Simulation summary

1. SiO<sub>2</sub>(101) (α-cristobalite, 4.9 single silanols/nm²), band of the rock of CH3 bonded to Si (mixed with the antisymmetric Si-C stretch of CH3 bonded to Si; the 2nd highest in wavenumber of 3 such; 2 modes per cell) at the reacting site before the step O-SiMe3* + Sn(NMe2)4 → O-Sn(NMe2)3* + SiMe3(NMe2) (earlier: SiMe3(NMe2) binds at O-H and loses NMe2 as HNMe2), 1.6 nm² per periodic cell: DFT (PBEsol) (remark: not checked against measurements) infrared intensity (per cell, field normal to the surface) 0.2 km/mol
2. bare Si(001)-2×1, band of the antisymmetric Si-C stretch of C bonded to four Si (mixed with the bend of SiH bonded to C and two Si; skeletal bend at C bonded to four Si; one mode per cell) at the reacting site after the step SiH2Cl2(g) → SiHCl2* + H* (at the two atoms of one dimer (bare Si and bare C)), 2.4 nm² per periodic cell: rev-vdW-DF2 (remark: not checked against measurements; the product may have lower forms; less sure, as it couples to atoms that were held) infrared intensity (per cell, field normal to the surface) 0.0 km/mol
3. adsorbate-free Mo(110), band of the antisymmetric stretch of H bonded to Mo and Si (mixed with the symmetric stretch of H bonded to Mo and Si; the lower in wavenumber of 2 such; one mode per cell) at the reacting site before the step SiH2Cl* → SiH2* + Cl* (earlier: SiH2Cl2 dissociates at its bond to Cl), 1.1 nm² per periodic cell: DFT (PBEsol) (remark: not checked against measurements) infrared intensity (per cell, field normal to the surface) 0.8 km/mol
4. amorphous InGaZnO<sub>4</sub> surface model (OH coverage = 6.9 nm⁻²), band of the bend of OH bonded to Ga and In (the higher in wavenumber of 2 such; one mode per cell) at the reacting site after the step O-H* + O-MoO2Cl* → (O)2MoO2* + HCl (earlier: MoO2Cl2 binds at O-H and loses Cl as HCl), 1.2 nm² per periodic cell: DFT (PBEsol) (remark: not checked against measurements; one small patch, and a learned potential made the glass; the product may have lower forms; rough, from few k-points) infrared intensity (per cell, summed over both in-plane directions) 170 km/mol
5. hydroxylated α-Al<sub>2</sub>O<sub>3</sub>(0001) slab bearing 15.3 bridging OH per square nanometer of surface, band of the antisymmetric deformation of CH3 bonded to C (mixed with the scissor of CH2 bonded to two C; 2 modes per cell) at the reacting site after the step O-H* + Si(nPr)Cl3 → O-Si(nPr)Cl2* + HCl, 1.4 nm² per periodic cell: DFT (PBEsol) (remark: not checked against measurements; the product may have lower forms; rough, from few k-points) infrared intensity (per cell, summed over both in-plane directions) 5.5 km/mol
6. adsorbate-free Ru(0001), band of the bend of CH bonded to two C and Ru (the 6th highest in wavenumber of 7 such; 3 modes per cell) at the reacting site after the step RuCp2 → Ru(C5H5)* + C5H5*, 1.0 nm² per periodic cell: r2SCAN+rVV10 (remark: not checked against measurements; the product may have lower forms) infrared intensity (per cell, field normal to the surface) 0.1 km/mol
7. β-Si<sub>3</sub>N<sub>4</sub>(0001) with 6.0 NH<sub>2</sub>/nm² and 6.0 NH/nm², band of the bend of NH bonded to Ru and Si (mixed with the bend of NH bonded to two Si; rock of CH2 bonded to two C; the lower in wavenumber of 2 such; one mode per cell) at the reacting site after the step N-H* + Ru(EtCp)(dmpd) → N-Ru(EtCp)* + Hdmpd (dmpd = 2,4-dimethylpentadienyl), 1.5 nm² per periodic cell: r2SCAN+rVV10 (remark: not checked against measurements; the product may have lower forms) infrared intensity (per cell, field normal to the surface) 0.1 km/mol
8. GaAs(100)-(2×2), ending in As dimers with one H each, band of the bend of AsH bonded to As and two Ga (the higher in wavenumber of 2 such; 4 modes per cell), 1.3 nm² cell: rev-vdW-DF2 (remark: not checked against measurements) infrared intensity (per cell, field normal to the surface) 0.2 km/mol
9. adsorbate-free Rh(111), band of the rock of CH3 bonded to three Rh (2 modes per cell) at the reacting site after the step InMe3 → InMe2* + Me*, 1.0 nm² per periodic cell: r2SCAN+rVV10 (remark: not checked against measurements; the product may have lower forms) infrared intensity (per cell, field normal to the surface) 0.1 km/mol
10. adsorbate-free Ir(111), band of the symmetric C-H stretch of CH3 bonded to Pt (2 modes per cell) at the reacting site after the step Pt(MeCp)Me3 → Pt(MeCp)Me2* + Me*, 1.0 nm² per periodic cell: rev-vdW-DF2 (remark: not checked against measurements; other bonds also changed, which the equation doesn't show; the product may have lower forms) infrared intensity (per cell, field normal to the surface) 21 km/mol
11. (2×1)-reconstructed Ge(100) surface with each dimer capped by one OH and one H and all OH on the same side of the row, band of the skeletal bend at Mo bonded to Cl and three O (mixed with the skeletal bend at Ge bonded to three Ge and O; the lower in wavenumber of 2 such; one mode per cell) at the reacting site after the step O-H* + MoO2Cl2 → O-MoO2Cl* + HCl, 1.3 nm² per periodic cell: DFT (PBEsol) (remark: not checked against measurements; the product may have lower forms; rough, from few k-points) infrared intensity (per cell, summed over both in-plane directions) 7.6 km/mol